DFT results

DFT-PBEsol run on TaPb2ScO6 (Amm2, orthorhombic), indium-on-lead substitution, 1 in every 8 substituted finished: lattice constant a = 8.073 Å, lattice constant b = 5.759 Å, lattice constant c = 5.845 Å, mean distance from the doped site to its 3 nearest neighbours = 2.248 Å, change in volume per atom = -0.092 %
PBE+D3(BJ) run on SnSSe (Cm) finished: volume = 24 Å³ per atom
DFT-PBE run on (11-20) CdPbTe2 surface (R-3m, rhombohedral), 4.5 Å thin film finished: mean distance to the nearest neighbour = 2.860 Å, distance between the film's outermost nuclei = 2.484 Å, shortest distance between two atoms = 2.811 Å
MACE-MPA-0 (machine-learned potential) run on niobium phosphide (I41md, tetragonal), arsenic-on-phosphorus substitution, 1 in every 18 substituted finished: substitution energy = 0.7 eV
DFT-r2SCAN run on strontium diazenide (I4/mmm, tetragonal), neutral nitrogen vacancy defect, 24 atoms/cell finished: density of states within about 0.4 eV of the Fermi level = 0.520 states/eV per atom
DFT-PBEsol run on AlFeBi2O6 (R3, rhombohedral), cadmium-on-bismuth substitution (site 1 of 2), 1 in every 8 substituted (remark: not the ground state; doubtful) finished: substitution energy = 1.4 eV
DFT-r2SCAN run on (001) ZrOSe surface (P213, cubic), 11.6 Å thin film finished: electron affinity = 2.9 eV
DFT (LDA) run on AlSc2YN4 (R3m, rhombohedral) finished: elastic constant C44 = 141.6 GPa
DFT-PBEsol run on khatyrkite (CuAl2), (101) slab, 3.7 Å thin film finished: work function = 4.5 eV
r²SCAN+D3(BJ) run on tetragonal PdBi2, neutral bismuth vacancy defect, 27 atoms/cell finished: mean outward shift of the defect site's first shell of neighbours = 0.093 Å, largest shift of a host atom = 0.202 Å
r²SCAN+D3(BJ) run on Sn3Zr2Se10 (C2/m, monoclinic) finished: volume = 26 Å³ per atom
DFT (LDA) run on niobium oxide arsenate (P4/nmm, tetragonal), molybdenum-on-arsenic substitution, 1 in every 4 substituted (remark: doubtful: the moment doesn't fit the electron count, so bands are partly filled on this k-mesh) finished: net spin moment of the cell = 0.708 μB, largest spin moment on one atom = 0.161 μB
PBE+D3(BJ) run on TiZrHf2S8 (C2/m, monoclinic) finished: mean spacing of the layers = 5.701 Å
DFT-r2SCAN run on (11-20) In3NP2 surface (P3m1, trigonal), 3.9 Å thin film finished: electron affinity = 3.7 eV
DFT-PBE run on BaSrSbVO6 (F-43m) (remark: doubtful) finished: density of states within about 0.4 eV of the Fermi level = 0.386 states/eV per atom, spin polarisation near the Fermi level = 97.07 %
MACE-MPA-0 (machine-learned potential) run on NbTaAl2O8 (Cm, monoclinic) finished: volume = 12 Å³ per atom
rVV10 run on Ga2TeSe (R3m, rhombohedral), isolated sheet, number of layers: 3 finished: cleavage energy = 0.4 J/m²
DFT-PBEsol run on In3SrNaP4 (P-43m, cubic), neutral antisite indium on the sodium sublattice, 36 atoms/cell finished: theoretical gap between filled and empty levels = 0.000 eV
GFN1-xTB (tight binding) run on SiGe3 (P-4m2, tetragonal) finished: shear modulus (Hill average) = 35.83 GPa, Young's modulus (Hill average) = 92.28 GPa, energy of mixing from Si and Ge in the Fd-3m structure = -34.92 meV/atom, Poisson's ratio (Hill average) = 0.288, longitudinal speed of sound in a polycrystal = 5.284 km/s, transverse speed of sound in a polycrystal = 2.885 km/s
DFT-PBEsol run on (11-20) PtNi surface (R-3m, rhombohedral), 6.7 Å thin film finished: mean distance to the nearest neighbour = 2.506 Å, distance between the film's outermost nuclei = 5.224 Å, shortest distance between two atoms = 2.433 Å
rVV10 run on MoZrTe4 (P21/m, monoclinic), neutral zirconium vacancy defect, pure-element reservoirs, 24-atom supercell finished: defect formation energy = 3.8 eV
PBE0@PBE run on (010) alpha-HAlO2 surface, 7.1 Å thin film finished: electron affinity = 1.9 eV
rSCAN run on (110) diamond-cubic germanium surface, 6.0-Å-thick slab passivated with hydrogen finished: theoretical band gap = 1.4 eV
EAM (force field) run on bcc tungsten finished: bulk modulus = 308 GPa [experimental value: bulk modulus 299 GPa (single crystal, from elastic constants)]